| Crystal | Symmetry | Case | Method | Mean NN distance [Å] | Shortest W–neighbor distance in the first coordination shell [Å] | Distance from W to its farthest first-shell neighbor [Å] |
|---|---|---|---|---|---|---|
| WMoN | P2/m | shear strain of +3% between the [010] and [100] directions | r2SCAN | 2.147 | 2.138 | 2.156 |
| W₂SSe₃ | P3m1 | -3.6% equibiaxial strain in (0001), other strain components zero | rev-vdW-DF2 | 2.482 | 2.404 | 2.526 |